TiNbO4 (Pca21)
functional: MACE-MPA-0 (machine-learned potential)
lowest ω_opt(Γ) (< 0 if imaginary): 72.73 cm^-1

Mg4CuGaO6 (P2/m, monoclinic)
functional: DFT-PBEsol
lowest ω_opt(Γ) (< 0 if imaginary): 51.93 cm^-1

TiWO4 (Cmmm, orthorhombic)
functional: CHGNet 0.3.0 (machine-learned potential)
remark: doubtful: it relaxed to a cell whose proportions differ from the given one's by over 8%
lowest ω_opt(Γ) (< 0 if imaginary): -262.4 cm^-1

AlB2 (P6/mmm, hexagonal)
functional: PET-OMat-S (machine-learned potential)
lowest ω_opt(Γ) (< 0 if imaginary): 292.4 cm^-1